Computed values

[HSE06+D3] C16H8Br2As2O2 (space group P2_1/c) (remark: doubtful: the cells may differ in a second way, such as a distortion that only some of them made, so their differences needn't come from the stated change): mean first-shell distance at the As site = 1.883 Å
[r2SCAN+D3(BJ)] C8H7AsO2 (space group P21): mean first-shell distance at the As site = 1.512 Å